Formula, Space group, Case, Theory, Remark, Result
orthorhombic V2W5N7, "Amm2, No. 38", "[010], [001] shear strain component = +1.5%", PBE, -, density of states within about 0.4 eV of the Fermi level 0.502 states/eV per atom; energy relative to the unstrained cell 1.622 meV/atom; shear stress 3.498 GPa
orthorhombic ReCoP, "Pnma, No. 62", -, PBEsol, -, density of states within about 0.4 eV of the Fermi level 0.814 states/eV per atom
monoclinic W3MoTe8, "Pm, No. 6", +1% isotropic strain within the (001) plane, PBE+D3(BJ), -, "density of states within about 0.4 eV of the Fermi level 0.324 states/eV per atom; energy relative to the unstrained cell 2.382 meV/atom; mean in-plane stress, positive in tension 1.578 GPa"
tetragonal Zn2Cd3Sn3O8, "P4mm, No. 99", -, rev-vdW-DF2, -, density of states within about 0.4 eV of the Fermi level 0.177 states/eV per atom
monoclinic Ga4B2N3Sb3, "Cm, No. 8", -, PBEsol, doubtful, density of states within about 0.4 eV of the Fermi level 0.266 states/eV per atom
monoclinic Hf3WGe3Si5, "P2, No. 3", -, r2SCAN+rVV10, -, density of states within about 0.4 eV of the Fermi level 0.259 states/eV per atom
orthorhombic Ti2GaAl, "Pmm2, No. 25", -, WC, -, density of states within about 0.4 eV of the Fermi level 0.770 states/eV per atom
trigonal NbW2MoS8, "P3m1, No. 156", "(0001) biaxial strain, ε∥ = -1.5%, ε⊥ = 0", rev-vdW-DF2, -, "density of states within about 0.4 eV of the Fermi level 0.208 states/eV per atom; energy relative to the unstrained cell 7.648 meV/atom; mean in-plane stress, positive in tension -4.378 GPa"
C14 ScFe2, P63/mmc, +2% biaxial strain in the (0001) plane, LDA, -, density of states within about 0.4 eV of the Fermi level 1.121 states/eV per atom; spin polarisation near the Fermi level -2.56 %; largest spin moment on one atom 1.331 μB
hexagonal NdNiPdAl3, "P63/mmc, No. 194", -, PBEsol, doubtful, density of states within about 0.4 eV of the Fermi level 1.710 states/eV per atom; spin polarisation near the Fermi level 65.80 %
SbVS4, P63/mmc, spins ferromagnetic, vdW-DF-cx, -, density of states within about 0.4 eV of the Fermi level 0.605 states/eV per atom; spin polarisation near the Fermi level 37.18 %; largest spin moment on one atom 0.978 μB
orthorhombic NiCu, "Pmmn, No. 59", -, RPBE, doubtful, density of states within about 0.4 eV of the Fermi level 1.027 states/eV per atom; spin polarisation near the Fermi level -44.10 %; energy relative to the P-6m2 order 5.663 meV/atom